DFT results

r2SCAN+rVV10//rev-vdW-DF2 run on reaction HCl* → Cl* + H* on Al/Sc-terminated Al3Sc(111) precovered with 8.6 Cl per nm², lateral cell area: 1.16 nm² (remark: not checked against measurements) finished: reaction energy relative to isolated adsorbed species, without coadsorbate interactions = -1.60 eV
r2SCAN+rVV10 run on bare Ir(111) surface, reaction RuCp2 → Ru(C5H5)* + C5H5* (dissociative adsorption), lateral cell area of 1.02 nm² (remark: not checked against measurements; crowded by its periodic images) finished: product energy referenced to the separated reactants = -3.15 eV